Simulation summary

We ran PBEsol on the band of the O-H stretch of OH bonded to Ga and In (one mode per cell) at the reacting site after the step O-H* + O-AlCl2* → (O)2AlCl* + HCl (earlier: AlCl3 monomer binds at O-H and loses Cl as HCl) on a-InGaZnO4 surface at a coverage of 6.9 OH/nm² (1.2 nm² supercell) (remark: such values missed their lab check in r2SCAN+rVV10; one small patch, and a learned potential made the glass; other bonds also changed, which the equation doesn't show; the product may have lower forms) and found that its harmonic normal-mode frequency is 3694 1/cm.

When a free-standing [001] nanowire (d = 1.28 nm) of TiSi2 [Fddd] (crystal axes a, b, c in increasing length, each repeating unit containing 78 atoms as Ti26Si52, conduction along the wire length at 300 K) is calculated with RPBE on rescaled r2SCAN geometries (remark: not checked against measurements; partly reconstructed from the ideal cut; functionals differ widely on its moments), the ballistic conductance G_b is 1.46 G₀, the Sharvin conductance per unit area is 0.0869 ×10¹⁵ S/m², the ballistic conductance per unit area relative to bulk is 0.165, the relative conductivity σ/σ_bulk (constant-τ approximation, same τ for both) is 0.0242 and the proportion of the ballistic conductance G_bal in the spin channel with the higher transmission is 51 %.

We ran r2SCAN + T-matrix and Boltzmann transport on Er incorporated on the Si sublattice in 3C-SiC (neutral charge state with 1 unpaired electron) (remark: this method missed its lab check; leaves out scattering by the defect's spin or reorientation; may not be converged in the phonon mesh) and found that its concentration of defects at which the phonon thermal conductivity at room temperature falls by 10% is 1.8e+18 cm⁻³ and its concentration of defects at which the phonon thermal conductivity at room temperature falls by 50% is 3.4e+19 cm⁻³.

When a Cl atom (bonded to 3 Y of the surface) of reacted MoO2Cl2 (split into ClMoO2 (on O and Y) and Cl (on Y)) on fluorinated bixbyite Y2O3(111) surface (3.1 bridging F/nm²) (adsorbate coverage of 0.52 per nm²) is calculated with PBEsol ΔSCF on r2SCAN+rVV10 geometries (remark: its lab check passed, but had no case like this; other products may be lower), the Cl 2p3/2 core-level binding energy (CLBE, from the surface's pre-adsorption vacuum level, aligned to one measured peak) is 203.12 eV.

We ran PBE0-D3(BJ)//ωB97X-D3(BJ) on the reactant complex of the gas-phase oxidative addition Rh(acac) + Cl2 → Rh(acac)Cl2 (triplet; acac: acetylacetonate) (remark: not checked against measurements; a ground state's spin is unsure) and found that its H(298 K) − ΣH(free reactants, 298 K) is -83.3 kJ mol⁻¹.

We ran r2SCAN+rVV10 on a C atom (bonded to 3 H and N; one of 6 alike) of intact adsorbed Ta(NtBu)(NMe2)3 on hydroxylated α-Al2O3(0001), with 15.3 bridging OH per nm² (coverage 0.73 per nm²) and found that its length of the shortest carbon–hydrogen bond is 1.09 Å, its C-H bond length (max) is 1.10 Å, its C–N bond length is 1.46 Å and its height above the topmost non-hydrogen atom of the adsorbate-free surface is 2.8 Å.

We ran RPBE//r2SCAN+rVV10 on the reaction O-W(NtBu)2(NMe2)* → O-WH(NtBu)2* + MeN=CH2 (β-hydride elimination; following O-H* + W(NtBu)2(NMe2)2 → O-W(NtBu)2(NMe2)* + HNMe2; the grafted W is bonded to one O of the surface) on α-cristobalite SiO2(101) with 4.9 single silanols per nm² (1.63 nm² cell) (remark: not checked against measurements) and found that its energy of the separated products relative to the initial state is 1.48 eV, its reaction energy excluding product desorption is 1.77 eV and its ΔE for desorption of the volatile product is -0.29 eV.

When the recoil ejection of Hf from the surface of initially bare amorphous HfO2, then modified (O replaced by 2 Cl: 0.8 per nm²) (kick along the outward normal to the Hf atom, which has 5 Hf-O and 1 Hf-Cl bonds to the surface and lies 1.50 Å below the highest atom, 1.19 nm² cell at 0 K, one trajectory after a recoil of 18.69 eV, the departing fragment being the kicked atoms with any ligands that hung on them, less any that have broken away) is calculated with r2SCAN molecular dynamics (remark: a learned potential made the glass), the vertical rise of the escaping fragment at 113.92 fs is 3.50 Å, the vertical rise of the escaping fragment at 150.38 fs is 4.04 Å, the vertical rise of the escaping fragment at 183.37 fs is 4.53 Å, the vertical rise of the escaping fragment at 226.39 fs is 5.02 Å and the vertical rise of the escaping fragment at 286.26 fs is 5.53 Å.

When a lone Pt ad-atom on Rh(110) is calculated with transition-state theory on RPBE with PBEsol's prefactor (remark: the same calculation in r2SCAN+rVV10 missed its lab check on barriers; the prefactor is assumed, and may be tenfold off), the single-path rate of place exchange between adatom and surface atom at 25 °C is 0.0031 s⁻¹, the single-path rate of place exchange between adatom and surface atom at 100 °C is 2.8 s⁻¹, the single-path rate of place exchange between adatom and surface atom at 250 °C is 6400 s⁻¹ and the single-path rate of place exchange between adatom and surface atom at 400 °C is 470000 s⁻¹.

When wurtzite CdS (P63mc) with Cl on 2.78% of the S sites (5.5×10²⁰ cm⁻³) (periodic array of neutral dopants, at the undoped r2SCAN+rVV10 lattice) is calculated with r2SCAN (remark: the same calculation in HSE06 missed its lab check), the SOC-induced change in the optical effective mass (undoped host, rigid-band approximation, same electron concentration) is 0.0 %.

We ran DD-PBE0 on HSE06 geometries on a pair made of W incorporated on the Hf sublattice and Ga incorporated on the Hf sublattice in HfZrO4 [Pc] (polar orthorhombic phase, Hf and Zr in alternate (001) planes, charge -1, spin 1, about C1 symmetry, nucleus: Zr with 7 O at 2.02 to 2.31 Å, 3.41 Å from the atom with the most spin) and found that its local spin population from Voronoi analysis is 0.005 electrons.

We ran DLPNO-CCSD(T)/CBS//B3LYP-D4 plus ωB97M-V/SMD solvation on Si–C bond scission in Si(OH)2F–CH3 (low-k SiCOH cluster model) by HF together with H3O⁺ in water (extra explicit H2O: 3, etchant: 1 mol/L, preassociated, mechanism: associative) (remark: this method missed its lab check; the change with temperature is unreliable) and found that its decadic logarithm of the Eyring–Polanyi rate per bond in s⁻¹ at 80 °C with the pre-formed etchant complex at 1 mol dm⁻³ is -11.8.

We ran r2SCAN ΔSCF on r2SCAN+rVV10 geometries on a C atom (bonded to O and Mo; one of 2 alike) of intact adsorbed Mo(CO)6 on clean Ta(110) surface (adsorbate coverage of 0.81 per nm²) (remark: its lab check passed, but had no case like this) and found that its binding energy of the C 1s photoemission line (zero at the Fermi level, calibrated using one measured line) is 285.79 eV.

We ran r2SCAN-D4/SMD//B3LYP-D4 on Ge–Si bond oxidation by aqueous H2O2/HCl in the Ge(OH)3-SiH3 cluster model of SiGe (3 additional explicit water molecules, 1 M preassociated etchant, stepwise oxidation) (remark: this method missed its lab check; the change with temperature is unreliable; ωB97M-V's barriers for Ge and SiGe are far above those from measured etch rates) and found that its decadic logarithm of the Eyring–Polanyi rate per bond in s⁻¹ at 80 °C with the pre-formed etchant complex at 1 mol dm⁻³ is 4.1.

We ran PBEsol + Landauer transport on Ru at the symmetric Σ11 (332)[1-10] tilt GB in face-centered cubic Cu (taking the place of copper atoms, 3.34 solute atoms per square nanometre) (remark: the same calculation in r2SCAN missed its lab check on pure metals' clean boundaries; may not be converged) and found that its excess specific resistance relative to the clean boundary is 0.216 fΩ m², its ASR (area-specific resistance) is 0.398 fΩ m², its average reflection probability R is 30.9 % and its Landauer conductance per unit area is 0.7758 ×10¹⁵ S/m².

We ran r2SCAN+rVV10 on HCOOH on clean In0.5Ga0.5As(110) (molecular adsorbate, areal density 0.69 nm⁻²) (remark: the alloy is an ordered stand-in) and found that its net Bader charge of the adsorbate is -0.04 e and its E_vac(after adsorption) − E_vac(before adsorption) is -0.37 eV.

We ran LDA on Nd-doped polar orthorhombic ZrO2 (Pca2₁) with Nd on 6.25% of cation sites and charge-compensating vacancies on 1.56% of O sites ((001) thin film under -2% biaxial strain, one quasirandom Zr30Nd2O63 supercell) (remark: not checked against measurements) and found that its a is 5.129 Å, its lattice constant b is 4.938 Å and its c-axis lattice parameter is 5.145 Å.

When an Al atom (bonded to 3 O at 1.76 to 1.80 Å and 1 Al at 2.72 Å; 1.6 Å from the defect's centre; 3.1 Å into the amorphous Al2O3 from the interface) at an O vacancy (charge 0; 3.1 Å into the amorphous Al2O3 from the interface) in a stack of amorphous HfO2 on amorphous Al2O3 is calculated with HSE06 (remark: one small model of the interface), the ground-state IAO charge of Al is 1.11 e.

We ran HSE06 on r2SCAN geometries on a Ga atom (bonded to 4 O at 1.82 to 1.89 Å) (the higher in coupling of 2 such) in amorphous In-Ga oxide (In:Ga = 3:1) (defect-free, quenched sample 6) (remark: such values missed their lab check; a learned potential made the glass; the sign means little, as η is near 1) and found that its ⁷¹Ga NMR quadrupolar coupling parameter C_Q is 25.9 MHz.

When Zn at the Σ5 (310)[001] symmetric tilt grain boundary of Ir (fcc) (taking the place of iridium atoms, 4.28 solute atoms per square nanometre) is calculated with LAK + Landauer transport (remark: the same calculation in r2SCAN missed its lab check on pure metals' clean boundaries; the solute changed the boundary's structure; may not be converged), the excess specific resistance relative to the clean boundary is -0.057 fΩ m², the ASR (area-specific resistance) is 0.763 fΩ m², the average reflection probability R is 60.6 % and the Landauer conductance per unit area is 0.7945 ×10¹⁵ S/m².

When an ordered monolayer of the alkene C13H24 (Si-H* + R-CH=CH2 → Si-CH2CH2R*, R = undec-10-enyl) on Si(111), with one H on each top Si atom is calculated with BEEF-vdW on rev-vdW-DF2 geometries (remark: not checked against measurements; a small difference, which magnifies errors), the differential reaction energy per molecule from 3.13 to 3.91 molecules/nm² (negative = favorable) is -2.0 eV and the differential reaction energy per molecule from 3.91 to 5.21 molecules/nm² (negative = favorable) is 2.2 eV.

When a pair made of the O self-interstitial and Ti incorporated on the In sublattice in bixbyite In2O3 [Ia-3] (charge -1, C1 symmetry, local vibrational mode: the 4th highest of 4, mostly of atoms other than the defect's O) is calculated with r2SCAN (remark: its lab check passed, but had no case like this; may lie within the host's longitudinal optical band), the isotopic shift in harmonic frequency when the defect's ¹⁶O is replaced by ¹⁸O is -4.2 1/cm and the harmonic ¹⁶O → ¹⁸O isotope shift for an O atom 2.48 Å from the defect O atom is -12.2 1/cm.

When In incorporated on the Zr sublattice in m-ZrO2 (each chemical potential set to the energy per atom of the pure element) is calculated with HSE06 (remark: a hybrid suits this metal reservoir poorly; not checked against measurements), the formation energy (charge +1, Fermi level at VBM) is 7.36 eV.

When a pair made of Si incorporated on the Ga sublattice and N incorporated on the P sublattice in cubic GaP (charge 0, spin 1/2, about Cs symmetry, nucleus: Ga with 1 N at 2.12 Å and 3 P at 2.39 to 2.41 Å, 3.29 Å from the atom with the most spin) is calculated with DD-PBE0 on HSE06 geometries (remark: probably depends on the cell's size), the local spin population from Voronoi analysis is 0.053 electrons.

When Ar at an interstitial site in GaAl7N8 [Cm] (ordered alloy) is calculated with r2SCAN, the nearest-neighbour Ar–Al distance, charge state +4 is 2.39 Å, the nearest-neighbour Ar–Al distance, charge state +2 is 2.24 Å, the nearest-neighbour Ar–N distance, charge state +1 is 2.08 Å and the nearest-neighbour Ar–Al distance, charge state 0 is 2.07 Å.

When O2 adsorbate on Ni2Al3(10-11), Al-terminated is calculated with RPBE//rev-vdW-DF2 (remark: the same calculation in rev-vdW-DF2 missed its lab check; some starts fell apart, so it may be short-lived), the adsorption energy E_ads (negative = bound) is -3.30 eV and the formation energy ΔE_f with respect to gaseous H2O and H2 is 1.43 eV.

When antipolar orthorhombic (Pbca) ZrO2 with N on 3.12% of the anion sites and Cl on 3.12% of the anion sites (Zr32O60N2Cl2 periodic cell, no epitaxial constraint, relaxed lattice) is calculated with LDA (remark: not checked against measurements), the shortest edge length of the pseudo-cubic unit cell is 5.023 Å, the intermediate pseudo-cubic cell parameter is 5.064 Å and the longest pseudocubic lattice parameter is 5.239 Å.

We ran r2SCAN+rVV10 on one Ca atom on substrate-free monolayer 1H-MoTe2 with one vacant Mo site (at the site with the largest binding energy) and found that its d_⊥ from the sheet mid-plane is 0.00 Å, its Bader partial charge of calcium is 1.31 e, its Hirshfeld magnetic moment of Ca is 0.07 Bohr magnetons, its N↑ − N↓ is 2 Bohr magnetons and its d_min(Ca–Te) is 2.94 Å.

When the gas-phase dissociative ionization e⁻ + W(CO)5(PMe3) → W(CO)5 + PMe3⁺ + 2 e⁻ is calculated with ωB97M-V//ωB97X-D3(BJ) (remark: not checked against measurements), the E_th (thermochemical, 0 K) is 10.06 eV.

When a pair made of H at an interstitial site and Hf incorporated on the Al sublattice in wurtzite AlN (charge -1, spin 1/2, about C1 symmetry, nucleus: Al with 4 N at 1.88 to 1.90 Å, 3.2 Å from the atom with the most spin) is calculated with HSE06 (remark: the isotropic part lacks core polarization), the aluminum-27 A-tensor principal value closest to zero is 25.5 MHz, the principal ²⁷Al hyperfine coupling of second-largest magnitude is 25.6 MHz and the largest-magnitude principal value of the ²⁷Al hyperfine tensor is 29.0 MHz.

We ran r2SCAN+rVV10//rev-vdW-DF2 on AlCp adsorbed on Al-terminated D023-ZrAl3(110) (remark: the same calculation in rev-vdW-DF2 missed its lab check on binding energies) and found that its adsorption Gibbs free energy ΔG_ads(T, p) at T = 200 °C and p = 10 Pa, harmonic approximation is -0.90 eV, its adsorption Gibbs free energy ΔG_ads(T, p) at T = 300 °C and p = 10 Pa, harmonic approximation is -0.66 eV and its adsorption Gibbs free energy ΔG_ads(T, p) at T = 400 °C and p = 10 Pa, harmonic approximation is -0.42 eV.

When TiBr4 + SiHCl → Ti(SiHBrCl)Br3 (insertion, gas phase) is calculated with CCSD(T)//ωB97X-D3(BJ) (remark: the same calculation in ωB97M-V missed its lab check on transition metals' reaction enthalpies), the H(products) − H(reactants) at 298 K is -117.3 kJ mol⁻¹.